HSE06@PBE predicts that KSr₂AsI₂(112̄0) surface (space group P6̄m2, no. 187) (film thickness 9.0 Å) has a computed lowest direct bandgap of 1.402 eV.
HSE06+D4 gives ordered AlP₀.₅As₀.₅(0 1 0) surface (space group Cm, no. 8) (film thickness 6.0 Å) a computed lowest direct bandgap of 1.007 eV.